First-principles data

## indium antimonide [P4/nmm]
DFT (r2SCAN) results
D$_{calc}$: 6.55 g/cm³
formation energy ΔE$_{cp}$ relative to the most competing phases: 215 meV per atom
cohesive energy E$_{c}$: 2.51 eV per atom
DOS at E$_{F}$: 0.29 per eV per atom
experiment: InSb (F-43m): density 5.77 g/cm³ (300 K), cohesive energy 128.5 kcal/mol

## BaLa$_{2}$O$_{4}$ [R$\bar{3}$m]
r2SCAN+rVV10 results
cell volume per atom: 17.6 Å³ per atom

## RbBeB$_{3}$O$_{6}$ [P$\bar{6}$]
r2SCAN+rVV10 results
cell volume per atom: 12.5 Å³ per atom

## AgCd$_{2}$GaO$_{4}$ [P$\bar{3}$m1]
DFT (r2SCAN) results
cell volume per atom: 14.1 Å³ per atom